Calculated properties

- orthorhombic HfSi2 (hafnium disilicide) (space group Cmcm), free-standing [001] nanowire (d = 0.41 nm), HfSi2 per period, 3 atoms in total: r²SCAN proportion of bulk bonds up to 3.23 Å long missing from the unrelaxed as-cut structure 62 %, fraction of undercoordinated atoms in the ideal bulk-cut structure 100 %